{"formula": "Ir", "sg": "Fm3̄m", "case": "cleavage along a (111) plane doped with Mn at Ir sites, 1 Mn per 4 primitive in-plane unit cells (planar density 3.91 × 10¹⁴ cm⁻²), electrically neutral cell, fracture plane between layers initially 2.22 Å apart", "xc": "r2SCAN+rVV10 on r2SCAN geometries", "remark": "the same calculation in r2SCAN missed its lab check", "change in relaxed work of separation per Mn atom (bulk-to-surface segregation energy, negative if embrittling) [eV]": -0.18, "relative change in relaxed work of separation with respect to the pure crystal [%]": -1.9}